DFT results

Crystal & Space group & Method & Formation enthalpy [eV/atom] & expt. \\
\hline
Ta2MoCN2 & Pm & DFT (r2SCAN) & -0.8 & - \\
lithium hafnium oxide Li2HfO3 & Cmmm & SCAN+rVV10 & -3.1 & Li2HfO3 (monoclinic, C2/c): formation enthalpy -1774 kJ/mol, or -3.0644 eV/atom (298 K) \\